Calculated properties

1. two-layer TaFeTe₃ slab: r2SCAN+rVV10 normal stiffness K_n 51.4 GPa/nm, interfacial shear stiffness 20.9 GPa/nm, interlayer gap d_gap (nucleus to nucleus) 2.65 Å
2. tetragonal AgGaS₂(101)/tetragonal InGaAs₂(100) [zincblende (110)] heterointerface, fit 2: r2SCAN+rVV10 with HSE06 band edges ΔE_v (AgGaS₂ relative to InGaAs₂) -0.961 eV, ΔE_c (AgGaS₂ relative to InGaAs₂) 0.751 eV
3. rhombohedral Ge₄As₂Te₇(0001)/rhombohedral SnSb₂Te₄(0001) heterointerface: r2SCAN+rVV10 with HSE06 band edges ΔE_v (Ge₄As₂Te₇ relative to SnSb₂Te₄) 0.200 eV
4. Fm-3m CaO(100) on I-42d CuGaTe2(110): r2SCAN+rVV10 with HSE06 band edges ΔE_v (CaO relative to CuGaTe₂) -1.57 eV, ΔE_c (CaO relative to CuGaTe₂) 2.54 eV
5. AlAsP (P content 81.25%)–AlP heterointerface, (001) orientation, at the in-plane lattice constant of AlP: HSE06+SOC ΔE_c (AlP relative to AlAs₀.₁₈₇₅P₀.₈₁₂₅) -0.00489 eV, ΔE_v (AlAs₀.₁₈₇₅P₀.₈₁₂₅ relative to AlP) 0.173 eV, calculated energy gap of AlAs₀.₁₈₇₅P₀.₈₁₂₅ 2.08 eV, calculated energy gap of AlP 2.25 eV
6. orthorhombic ThS₂(100)/cubic MgO(100) heterointerface, fit 2: r2SCAN+rVV10 with HSE06 band edges ΔE_v (ThS₂ relative to MgO) -0.353 eV, ΔE_c (ThS₂ relative to MgO) -5.40 eV
7. orthorhombic La₃TaO₇(001)/cubic Si(110) heterointerface: r2SCAN+rVV10 with HSE06 band edges ΔE_v (La₃TaO₇ relative to Si) -3.38 eV, ΔE_c (La₃TaO₇ relative to Si) 0.429 eV
8. P6/mmm NbB2(10-11) on P6/mmm TaB2(10-11): r2SCAN+rVV10 work of separation (WoS) 4.01 J m-2, minimum distance across the interface d_min 1.78 Å, ΔΦ (NbB₂ relative to TaB₂) -0.102 eV